{"compound": "a-InGaZnO4 cooled at a rate of 3 × 10¹² K/s", "system": "defect-free", "method": "HSE06 on r²SCAN geometries", "remark": "such values missed their lab check, which had only other elements; a learned potential made the glass", "ensemble average of the mean ¹¹⁵In C_Q magnitude over 7 quenched structures [MHz]": 219, "minimum over 7 quenched structures of the average absolute quadrupolar coupling C_Q for ¹¹⁵In [MHz]": 191, "highest per-sample mean magnitude of the ¹¹⁵In nuclear quadrupole coupling constant C_Q across 7 quenched samples [MHz]": 239, "scatter (1σ) of the mean size of the quadrupole coupling C_Q of ¹¹⁵In (over 7 quenched samples) [MHz]": 15}